When aluminium monotelluride in No. 166 (initial space group C2/m) is calculated with r2SCAN+D3(BJ) (remark: without LO-TO splitting), the top zone-centre optical mode is 445 cm-1.
We ran HSE06 on Be1 Hg4 Se5 in No. 82 (ε_biax = +1% in the (001) plane) and found that its calculated E_gap is 0.56 eV.
When copper(I) dicyanamide in No. 63 (+2% biaxial strain in (010), no Poisson relaxation) is calculated with HSE06+D3, the calculated E_gap is 3.90 eV.
When ZrCuGe in P63/mmc is calculated with PBEsol, the elastic stiffness coefficient c33 is 145.5 GPa, the elastic stiffness coefficient c44 is 96.82 GPa, the Drude plasma energy ħω_p averaged over directions is 3.922 eV, the Drude plasma frequency for light polarized in the basal plane is 3.274 eV, the free-carrier plasma energy in the c direction is 4.971 eV and the orientation-averaged ρλ product is 16.16 10⁻¹⁶ Ω m².
When Ca2Co2BSi in Immm (-2% biaxial strain in the (100) plane) is calculated with PET-OMAD-S (machine-learned potential) (remark: without LO-TO splitting), the top zone-centre optical mode is 849 cm-1.
When In5 La1 Ru1 in No. 123 is calculated with r2SCAN, the ΔH_f is -0.43 eV atom⁻¹.
We ran HSE06 on NbMo5Pt2 in P-4m2 and found that its N(E) within ~0.2 eV of E_F is 0.779 states/eV per atom.
When Ba1 Ca1 O6 Sc1 Ta1 in No. 216 is calculated with MACE-MPA-0 (machine-learned potential), the ω_max(Γ) of the simulation cell is 820.8 cm-1.
When Ag1 Au1 Pd1 Y1 in No. 119 is calculated with PBEsol, the ΔH_f is -0.62 eV atom⁻¹.
When CdZn4O2Te3 in R3m is calculated with PBEsol, the N(E) within ~0.2 eV of E_F is 0.132 states/eV per atom.
When Ir1 Ni1 Ta1 in No. 44 is calculated with HSE06, the ΔH_f is -0.52 eV atom⁻¹.
We ran rMS-RPBEl on Cl4 Cs2 F2 Se1 in No. 139 and found that its V/N is 35.5 Å3/atom.
When Zr3Ti3Ge2Si in P-62m is calculated with PBEsol+DMFT, the maximum long-time d-shell magnetic moment in the paramagnetic phase is 0.139 μ_B, the largest unscreened (instantaneous) d-shell local moment is 1.633 μ_B and the mass enhancement factor is 1.110.
When AlGeTe in R-3m is calculated with PET-OMat-S+D3(BJ) (machine-learned potential), the bulk modulus B_0 is 31 GPa.
We ran EAM (force field) on Al4 Au1 Cu1 in No. 97 (remark: without LO-TO splitting) and found that its top zone-centre optical mode is 260 cm-1.
When Nb2 S5 in No. 15 is calculated with MACE-MPA-0 (machine-learned potential), the V/N is 21.1 Å3/atom.